Calculated properties

With RPBE on r2SCAN geometries, we obtain for Cu migration by the vacancy mechanism in RhSi (space group Pnma) (on Si's site, paired with a vacancy of Si, axes b < a < c, rich limits set by the pure elements or spontaneous vacancies, ignoring other compounds) (remark: the same calculation in r2SCAN missed its lab check; diffusion in real samples may be far faster) a Rh-rich activation energy for diffusion via equilibrium vacancies of 1.53 eV and a Si-rich activation energy for diffusion via equilibrium vacancies of 3.11 eV.